Computed values

At the r²SCAN level, PdNi2Te4 [Fd-3m] shows an enthalpy of formation of -0.27 eV atom⁻¹.
According to HSE06, BiHoS3 [Pnma] (remark: 4f levels left out) has a computed electronic band gap of 2.38 eV.
In the lab, SnMgO3 (phase not stated) shows an optical gap of 3.38 eV (film, direct allowed, spray-deposited from 1:1 Mg:Sn solution, annealed at 500 C, Tauc plot). According to r²SCAN+rVV10, SnMgO3 [Cmcm] has a computed electronic band gap of 2.82 eV.
At the r²SCAN level, Hg2CuBS4 [I-4] shows an enthalpy of formation of -0.31 eV atom⁻¹.